First-principles data

## amorphous gallium zinc oxide with an atomic Ga:Zn ratio of 1:5, H atom (neighbours Zn at 1.64 Å (which has 3 O), Zn at 1.72 Å (3 O); nearest O at 2.30 and 2.62 Å) at interstitial H (charge -1; as H on metal; nearest metals Zn at 1.6 Å, Zn at 1.7 Å, Zn at 3.1 Å, Zn at 3.5 Å and Ga at 3.5 Å)
HSE06 on r²SCAN geometries results
remark: such values missed their lab check, which had only other elements; a learned potential made the glass; usually not the lowest form at this charge; includes a lasting rearrangement of the glass
²H C_Q: 0.046 MHz
quadrupole asymmetry parameter η: 0.85

## amorphous In-Zn oxide (In:Zn = 5:1), H atom (of a hydroxyl; nearest O at 0.992 and 1.79 Å; its O has Zn at 2.02 Å (which has 4 O), In at 2.18 Å (6 O), In at 2.37 Å (6 O)) at interstitial H (charge +1; as a hydroxyl; nearest metals Zn at 2.4 Å, In at 2.6 Å, In at 2.7 Å, In at 3.0 Å and In at 3.1 Å)
LAK on r²SCAN geometries results
remark: such values missed their lab check, which had only other elements; a learned potential made the glass
²H C_Q: 0.212 MHz
quadrupole asymmetry parameter η: 0.07

## amorphous gallium zinc oxide with an atomic Ga:Zn ratio of 1:2, H atom (neighbours Ga at 1.62 Å (which has 3 O), Zn at 1.73 Å (3 O); nearest O at 2.72 and 2.72 Å) at an O vacancy with one H 2.1 Å away (charge +1; as H on metal; the missing O was bonded to 3 Ga; the metals nearest to the vacant site are Ga at 1.9 Å, Ga at 2.2 Å, Ga at 2.4 Å, Zn at 2.6 Å and Zn at 2.7 Å)
HSE06 on r²SCAN geometries results
remark: such values missed their lab check, which had only other elements; a learned potential made the glass
²H C_Q: 0.067 MHz
quadrupole asymmetry parameter η: 0.49

## amorphous In-Ga-Zn oxide (In:Ga:Zn = 2:1:1), H atom (of a hydroxyl; nearest O at 0.977 and 1.73 Å; its O has Ga at 1.91 Å (which has 5 O), Zn at 2.15 Å (4 O)) at interstitial H (charge -1; as a hydroxyl; nearest metals Ga at 2.4 Å, In at 2.5 Å, Ga at 2.7 Å, Zn at 2.7 Å and In at 2.7 Å)
LAK on r²SCAN geometries results
remark: such values missed their lab check, which had only other elements; a learned potential made the glass; metals trap two of the electrons, and in HSE06 such forms are almost never as stable as charge +1; includes a lasting rearrangement of the glass
²H C_Q: 0.239 MHz
quadrupole asymmetry parameter η: 0.07

## a-InGaZnO (In:Ga:Zn = 1:3:6), H atom (neighbours Zn at 1.61 Å (which has 3 O), Zn at 1.80 Å (4 O); nearest O at 2.60 and 2.74 Å) at an O vacancy with one H 2.5 Å away (charge -1; as H on metal; the missing O was bonded to 1 Ga and 2 Zn; the metals nearest to the vacant site are Zn at 1.3 Å, Ga at 1.7 Å, Ga at 2.8 Å, Zn at 2.9 Å and Zn at 3.4 Å)
LAK on r²SCAN geometries results
remark: such values missed their lab check, which had only other elements; a learned potential made the glass; metals trap two of the electrons, and in HSE06 such forms are almost never as stable as charge +1
²H C_Q: 0.052 MHz
quadrupole asymmetry parameter η: 0.72

## amorphous indium zinc oxide with an atomic In:Zn ratio of 1:2, H atom (of a hydroxyl; nearest O at 0.972 and 2.23 Å; its O has Zn at 1.97 Å (which has 4 O), Zn at 2.13 Å (5 O), In at 2.41 Å (6 O)) at interstitial H (charge -1; as a hydroxyl; nearest metals Zn at 2.5 Å, Zn at 2.5 Å, In at 2.7 Å, In at 2.9 Å and Zn at 3.0 Å)
HSE06 on r²SCAN geometries results
remark: such values missed their lab check, which had only other elements; a learned potential made the glass; it may ionize in a larger cell; metals trap two of the electrons, and in HSE06 such forms are almost never as stable as charge +1; includes a lasting rearrangement of the glass
²H C_Q: 0.282 MHz
quadrupole asymmetry parameter η: 0.03

## amorphous indium zinc oxide with an atomic In:Zn ratio of 1:5, H atom (of a hydroxyl; nearest O at 1.011 and 1.58 Å; its O has Zn at 2.03 Å (which has 4 O), In at 2.24 Å (6 O), In at 2.26 Å (5 O)) at interstitial H (charge +1; as a hydroxyl; nearest metals Zn at 2.3 Å, Zn at 2.4 Å, In at 2.5 Å, In at 2.7 Å and Zn at 2.9 Å)
LAK on r²SCAN geometries results
remark: such values missed their lab check, which had only other elements; a learned potential made the glass
²H C_Q: 0.163 MHz
quadrupole asymmetry parameter η: 0.07

## amorphous gallium zinc oxide with an atomic Ga:Zn ratio of 1:1, H atom (neighbours Ga at 1.60 Å (which has 3 O), Zn at 1.77 Å (3 O); nearest O at 2.78 and 2.79 Å) at an O vacancy holding two H (charge +2; as one H on metal and a hydroxyl; the missing O was bonded to 2 Ga and 1 Zn; nearest metals Ga at 1.5 Å, Zn at 2.4 Å, Ga at 2.5 Å, Zn at 3.1 Å and Zn at 3.3 Å)
r2SCAN results
remark: such values missed their lab check, which had only other elements; a learned potential made the glass
²H C_Q: 0.077 MHz
quadrupole asymmetry parameter η: 0.30